Simulation summary

With GAM, we obtain for BaSrCrNbO6 (F-43m, #216) (magnetic moments reversed on every other (001) plane) a mean atomic volume of 13.2 Å^3/atom.